1. (001) HfNi₂Te₃ surface in C2/m, 14.2 Å film: DFT-r2SCAN average distance from each atom to its closest neighbor 2.513 Å, separation of the film's two opposite outermost atomic planes 12.49 Å, shortest interatomic distance 2.437 Å